Calculated properties

Formula, Space group, Case, Method, Result
orthorhombic BST50, "Pmm2, No. 25", +1.5% [100] uniaxial strain, vdW-DF-cx, volume 12.4 Å³/atom
tetragonal Mg₂ZnO₃, "I4/mmm, No. 139", under biaxial strain of +1.5% in the (001) plane, HSE06, calculated smallest direct gap 4.993 eV